First-principles data

Compound  Symmetry  Theory  Result
Hf2Ga  I4/mcm  r2SCAN  ρ 12.06 g/cm3; E_hull (compound itself excluded from the hull) -10 meV per atom; energy of cohesion 5.65 eV per atom; DOS at EF 0.83 per eV per atom
Bi7TiRu16O48  P-31m  HSE06  computed energy gap 0.34 eV